1. Al(111) surface carrying 21.8 adsorbed oxygen atoms per nm², with no termination before adsorption, reaction O(g) → O(surface), 0.83 nm² cell: RPBE//r2SCAN+rVV10 (remark: r2SCAN+rVV10 missed its lab check; a rebuilt layer, which a real surface needn't reach) integral reaction energy at this coverage, averaged from zero coverage -7.18 eV